crystal, case, theory, remark, result
[Sr(C2H4O7P2)(H2O)5]²⁻(aq), "square antiprismatic, singlet, ligand bound by 1 alcohol OH and 2 phosphoryl O, protonated at coordinated alcohol O; ligand, in any protonation state: 1-hydroxyethane-1,1-diphosphonate", ωB97M-V/SMD//B3LYP-D4 with 12 explicit outer waters, -, sum of IAO charges on the outer-shell water molecules -0.65 e
stack of amorphous Al2O3 between Mo(110) electrodes with 6.2 extra O atoms/nm², interface no. 2, r²SCAN, one small model of the interface; the same calculation in HSE06 failed its lab check on electron barriers, hole Schottky barrier height at the metal/oxide interface 2.98 eV
two-atom system of uncharged Zn and Pb in free space, "lowest state identified, atoms colliding head-on, vs. initial relative kinetic energy", scalar-relativistic Hartree-Fock, "not checked against measurements; lacks spin-orbit coupling, which matters here", distance of closest approach at 1 eV 2.233 Å; distance of closest approach at 3 eV 2.005 Å; distance of closest approach at 10 eV 1.715 Å; distance of closest approach at 30 eV 1.444 Å; distance of closest approach at 100 eV 1.165 Å
"bare NiSi(010), in the setting Pnma, whose b is the shortest axis", "C atom (in CH3; bonded to 3 H, and to Si of the surface) of reacted AlHMe2 (split into CH4Al (on Ni and Si) and CH3 (on Si)), coverage 0.89 per nm²", PBEsol ΔSCF on r2SCAN+rVV10 geometries, "its lab check passed, but had no case like this; the thin slab distorts; the surface is metastable, as it has a lower form; other products may be lower", Fermi-referenced C 1s XPS binding energy calibrated to a single measured peak 283.57 eV
monoclinic copper difluoride, -, RPBE//rev-vdW-DF2, open d shells are described poorly without a U; on a k-mesh that can miss the band edges, calculated band gap 0.63 eV
the reaction Al(CH3CH(CH2)CH3)2(Me-amd)* → Al(CH3CH(CH2)CH3)2* + Me-amd* on Al/Ir-terminated IrAl(110), "Me-amd: N,N'-dimethylacetamidinate", harmonic transition-state theory on optB88-vdW//rev-vdW-DF2, the same calculation in rev-vdW-DF2 missed its lab check on barriers; the saddle has no imaginary mode on a rigid slab, "base-10 logarithm of the forward reaction rate constant in s⁻¹ at 200 °C 11.9; base-10 logarithm of the forward reaction rate constant in s⁻¹ at 300 °C 12.2; base-10 logarithm of the forward reaction rate constant in s⁻¹ at 400 °C 12.3; 300 °C reverse rate constant per site at unit coverages, log10(k/s⁻¹) 10.2; log10 γ at 300 °C, γ = reaction probability per gas-surface collision 0.0"
"CH3C(CH2)CH3* dissociation to CH3C(CH)CH3* + H* on the (110) face of the γ phase of TiAl, Al-terminated", -, optB88-vdW//rev-vdW-DF2, not checked against measurements, "reaction energy relative to isolated adsorbed species, without coadsorbate interactions -0.23 eV"
the reaction CH3* + O* → CH2* + OH* on Ir(111), -, harmonic transition-state theory on r2SCAN+rVV10//rev-vdW-DF2, the same calculation in rev-vdW-DF2 missed its lab check on barriers, "log10 k_fwd (s⁻¹ per site, unit coverages) at 200 °C -2.0; log10 k_fwd (s⁻¹ per site, unit coverages) at 300 °C 0.5; log10 k_fwd (s⁻¹ per site, unit coverages) at 400 °C 2.2; 300 °C reverse rate constant per site at unit coverages, log10(k/s⁻¹) 2.3"
InGaZnO4 in a low-density amorphous state at 5.53 g/cm³, "In atom (neighbours O at 2.09, 2.11, 2.17, 2.18, 2.21 and 2.47 Å; nearest metal Zn at 2.77 Å), defect-free, melt-quenched sample 2", LAK ΔSCF on r2SCAN geometries, not checked against measurements; a learned potential made the glass, In 3d XPS binding energy shift vs. the mean over In atoms in the defect-free film 0.18 eV
amorphous In-Ga-Zn oxide (In:Ga:Zn = 3:2:1), "Zn atom (bonded to 4 O; 2.67 Å from the defect) at interstitial H (charge -1; as H on metal; nearest metals In at 1.9 Å, In at 1.9 Å, Zn at 2.7 Å, In at 3.2 Å and In at 3.3 Å)", HSE06 on r2SCAN geometries, such values missed their lab check; a learned potential made the glass; usually not the lowest form at this charge, ⁶⁷Zn quadrupolar coupling constant C_Q 22.3 MHz
"Pd/Pd(1 ML)/Ru(0001) with the overlayer pseudomorphic, single adatom", -, r2SCAN+rVV10, the added element's arrangement is assumed, "shortest adatom–Pd bond length at the saddle point of the hop with the lowest activation energy 2.53 Å; transition-state height above the clean surface's topmost atom, for the lowest-barrier hop 2.04 Å; q_Bader(TS), lowest-barrier hop 0.00 e; absolute value of the Hirshfeld-projected spin moment on the adatom, easiest-hop TS 0.00 μB"
gaseous RhS⁺, "quintet, cation of: rhodium monosulfide", ωB97X-D3(BJ), -, Hirshfeld partial charge on rhodium 0.79 e; Hirshfeld partial charge on sulfur 0.21 e; Hirshfeld ρs(Rh) 2.34; Hirshfeld ρs(S) 1.66
the aqueous reaction H3PO4 + H8O6Si4 (SMILES O[Si]1(O)O[SiH2]O[SiH2]O[SiH2]O1) → Si(OH)2(OP(O)(OH)2)(OSiH2OSiH2OSiH2OH), "undissociated molecules at 1 mol/L in pure water, no explicit solvent", ωB97M-V/C-PCM//B3LYP-D4, checked against only a few measurements, free energy of reaction ΔGr (T = 25 °C) 27.1 kJ/mol
gas-phase reaction InHCl2 → InHCl + Cl, -, a collision-limit estimate on CCSD(T)//PBE0-D3(BJ), not checked against measurements, log10 of the upper-bound first-order rate constant (s⁻¹) in the high-pressure limit at 200 °C -24.9; log10 of the upper-bound first-order rate constant (s⁻¹) in the high-pressure limit at 300 °C -17.6; log10 of the upper-bound first-order rate constant (s⁻¹) in the high-pressure limit at 400 °C -12.5
"a stack of α-In2Se3-type In2S3 (fourfold side down), α-In2Se3-type In2S3 (fourfold side down) and α-In2Se3-type In2S3 (fourfold side up) (bottom to top) in AbBcA BcCaB CbAaC stacking", "sites lettered from the bottom, anions in capitals", optB86b-vdW, "not checked against measurements; rough, as the gap is nearly or fully closed", VBM relative to the vacuum level above -5.563 eV; conduction-band minimum (CBM) measured from the upper-surface vacuum level -5.574 eV
SiO2 on Ge(001), mean line of the regular Si atoms inside the amorphous SiO2 in a stack, PBEsol ΔSCF on HSE06 geometries, one small model of the interface, "Si 2p peak position in binding energy (zero at the Ge VBM, one-point experimental calibration) 103.16 eV"